| crystal | space group | theory | remark | result | measured |
|---|---|---|---|---|---|
| Mn4FePtPd4 | P4mm | DFT-r2SCAN | not the ground state | density 10.08 g cm⁻³; nearest-neighbor distance averaged over all atoms 2.647 Å; cell parameter a 2.983 Å; unit-cell edge length c 16.59 Å; average distance from the Pd site to its first coordination shell 2.839 Å | - |
| BaSnCl4 | P4/mmm, No. 123 | DFT-HSE06 | - | density 3.651 g cm⁻³; nearest-neighbor distance averaged over all atoms 3.051 Å; cell parameter a 5.028 Å; unit-cell edge length c 7.157 Å; ⟨d_NN⟩ (Sn site, 8-fold coordination) 3.033 Å | - |
| ordered Sr0.8Ba0.2O | I4/m, No. 87 | DFT-PBEsol | - | density 5.334 g cm⁻³; nearest-neighbor distance averaged over all atoms 2.529 Å; cell parameter a 8.235 Å; unit-cell edge length c 5.214 Å; ⟨d_NN⟩ (Ba site, 6-fold coordination) 2.666 Å | - |
| Al | Ia-3, No. 206 | DFT-PBEsol | - | density 1.938 g cm⁻³; nearest-neighbor distance averaged over all atoms 2.538 Å; cell parameter a 7.179 Å; ⟨d_NN⟩ (Al site, 4-fold coordination) 2.676 Å | Al (fcc, Fm-3m): density 2.702 g/cm³ (293 K) |
| Mg2BeCd3S6 | P3m1, No. 156 | DFT-r2SCAN | - | density 3.586 g cm⁻³; nearest-neighbor distance averaged over all atoms 2.402 Å; cell parameter a 3.983 Å; unit-cell edge length c 19.79 Å; average distance from the S site to its first coordination shell 2.457 Å | - |
| Ti2NbCrC3 | Cm, No. 8 | DFT-PBEsol | - | density 5.969 g cm⁻³; nearest-neighbor distance averaged over all atoms 2.037 Å; cell parameter a 9.960 Å; b-axis lattice constant 3.039 Å; unit-cell edge length c 5.202 Å; angle between the a and c axes of the conventional cell 102.2 ° | - |
| Cr2RhPt | Cmmm, No. 65 | DFT-r2SCAN | not the ground state; doubtful | density 12.89 g cm⁻³; nearest-neighbor distance averaged over all atoms 2.622 Å; cell parameter a 5.247 Å; b-axis lattice constant 7.530 Å; unit-cell edge length c 2.622 Å; ⟨d_NN⟩ (Cr site, 12-fold coordination) 2.636 Å | - |
| LaPt4Si | Cmmm, No. 65 | DFT-PBEsol | - | density 14.85 g cm⁻³; nearest-neighbor distance averaged over all atoms 2.640 Å; cell parameter a 5.642 Å; b-axis lattice constant 8.719 Å; unit-cell edge length c 4.308 Å; average distance from the Pt site to its first coordination shell 2.802 Å | - |
| SrZnSi | Pnma | DFT-PBEsol | - | density 4.724 g cm⁻³; nearest-neighbor distance averaged over all atoms 2.761 Å; cell parameter a 7.571 Å; b-axis lattice constant 4.485 Å; unit-cell edge length c 7.499 Å; ⟨d_NN⟩ (Zn site, 4-fold coordination) 2.659 Å | SrZnSi (Ni2In type, P63/mmc): density 4.13 g/cm³ (direct density measurement) |
| Sc2AlBN4 | P-6m2, No. 187 | DFT-r2SCAN | - | density 3.412 g cm⁻³; nearest-neighbor distance averaged over all atoms 1.991 Å; cell parameter a 3.448 Å; unit-cell edge length c 8.686 Å; ⟨d_NN⟩ (Sc site, 5-fold coordination) 2.063 Å | - |
| CsAlF4 | P4/mmm, No. 123 | DFT-PBEsol | - | density 4.374 g cm⁻³; nearest-neighbor distance averaged over all atoms 2.006 Å; cell parameter a 3.718 Å; unit-cell edge length c 6.479 Å; ⟨d_NN⟩ (Cs site, 8-fold coordination) 3.013 Å | - |
| C6H7NS3 | P21/m, No. 11 | HSE06+D3 | - | density 1.489 g cm⁻³; nearest-neighbor distance averaged over all atoms 1.255 Å; cell parameter a 6.451 Å; b-axis lattice constant 6.987 Å; unit-cell edge length c 9.378 Å; angle between the a and c axes of the conventional cell 92.90 ° | - |